Calculated properties

Crystal & Symmetry & Theory & Result \\
\hline
BiIn$_2$S$_4$(110) surface & Imma & r²SCAN+rVV10 & γ$_{surf}$ 0.35 J/m2 \\
Th2S3-type O$_3$Ti$_2$(013) surface & - & r2SCAN & γ$_{surf}$ 1.48 J/m2 \\
Al$_3$B$_4$LaO$_{12}$ & R32 & r²SCAN+U & r2SCAN+U phonon thermal conductivity in the a direction at 600 K from Boltzmann transport theory 5.13 W m⁻¹ K⁻¹; r2SCAN+U phonon thermal conductivity in the b direction at 600 K from the Boltzmann transport equation 5.13 W m⁻¹ K⁻¹; r²SCAN+U Boltzmann transport lattice thermal conductivity κ$_{lat}$ along [001] at 600 K 4.45 W m⁻¹ K⁻¹; r2SCAN+U Boltzmann-transport lattice thermal conductivity κ$_l$ along the highest-κ direction at 600 K 5.13 W m⁻¹ K⁻¹; MFP above which phonons contribute half of κ$_L$ at 600 K from the Boltzmann transport equation with r²SCAN+U 8.9 nm; average lattice thermal conductivity of the isotopically pure crystal at 600 K (BTE, r2SCAN+U) 4.94 W m⁻¹ K⁻¹ \\
cubic PbHfO3 & Pm-3m & G0W0@r²SCAN, with spin-orbit coupling where it matters, at 300 K & valence-band density of states mass from G₀W₀ 2.89 mₑ \\